DFT results

With MACE-MPA-0 (machine-learned potential), we obtain for a neutral silicon monovacancy (VSi) in ordered WSi0.5Ge0.5 (Pmm2, No. 25) (32-atom supercell, elemental reference states) a formation enthalpy of 2.5 eV.

With PET-OMat-S (machine-learned potential), we obtain for FeB-type TiSi (Pnma, No. 62) a formation energy per atom of -0.8 eV per atom. As measured, it has a formation enthalpy of -164.6 kJ/mol (298 K).

With AM05, we obtain for a neutral lithium self-interstitial (Li_i) in LiBiO3 (R-3, No. 148) (40-atom supercell, elemental reference states) (remark: doubtful: it includes the strain energy of another functional's geometry) a formation enthalpy of -2.5 eV.

Calculations on YAgTi2O6 (Pmn2_1, No. 31) with DFT (PBEsol) yield a formation energy per atom of -2.8 eV per atom.

Calculations on ordered HgTe0.75Se0.25 (P-43m, No. 215) with DFT-LDA yield a formation energy per atom of -0.1 eV per atom.

Calculations on Y3NbO7 (Cmcm) with WC yield a harmonic mean of the directional hole effective masses of 1.991 m0.

Calculations on ordered PbS0.5Se0.5 (11-20) (R-3m, No. 166) (film thickness 10.8 Å) with PBE0@PBE yield an electron affinity χ of 3.9 eV.

With DFT (PBEsol), we obtain for ordered HgSe0.8Te0.2 (I-4m2, No. 119) (remark: without LO-TO splitting) a maximum zone-center phonon frequency (no LO-TO splitting) of 163 cm^-1.

With DFT (r2SCAN), we obtain for V2MnCoSb2 (R3m, No. 160) a calculated E_gap of 0.4 eV.

With DFT (PBE), we obtain for Tl4In4I3ClBr4 (I4mm, No. 107) a conduction-band effective mass of 0.20 m0.

Calculations on LaSi2TaO8 (100) (I-4m2, No. 119) (film thickness 3.4 Å) with DFT (PBE) (remark: doubtful: it includes the strain energy of another functional's geometry) yield a surface energy of 0.8 J m-2.

Calculations on Y4InN5 (010) (Immm, No. 71) (film thickness 7.3 Å) with DFT (PBEsol) yield an avg. NN distance r_NN of 2.342 Å, a slab thickness between the outermost nuclei of 4.799 Å and a minimum interatomic distance of 2.310 Å.

With rev-vdW-DF2, we obtain for ZrTi2N3 (010) (Immm, No. 71) (film thickness 8.8 Å) a surface energy of 1.7 J m-2.

With HSE06@PBE, we obtain for a sheet of SnSSe (P3m1) (2 layers) an IP of 6.7 eV.

Calculations on BaSrZrTiO6 (I-4, No. 82) with DFT (PBEsol) yield a formation energy per atom of -3.3 eV per atom.

With PET-OMAD-S (machine-learned potential), we obtain for NaAgClBr (R3m, No. 160) an average volume per atom of 23 Å³/atom.